FeCu2SiTe4 in Fmm2; PBEsol; a-axis lattice constant 8.310 Å; b-axis length 8.334 Å; cell length c 11.71 Å; crystallographic density Dx 5.908 g/cm^3; average nearest-neighbour interatomic distance 2.536 Å; smallest first-neighbour distance of copper 2.526 Å
WHfTe4 in P-6m2, at 4 GPa; rev-vdW-DF2; a-axis lattice constant 3.601 Å; cell length c 13.47 Å; crystallographic density Dx 9.575 g/cm^3; average nearest-neighbour interatomic distance 2.787 Å; mean bond length between the Hf site and its 6 nearest neighbours 2.836 Å